Calculated properties

BaRuB in P4/nmm by r2SCAN (remark: the magnetic order is undecided) => net magnetization 0.24 μ_B/atom
CuFeO3 in R-3 by r2SCAN+U => net magnetization 0.60 μ_B/atom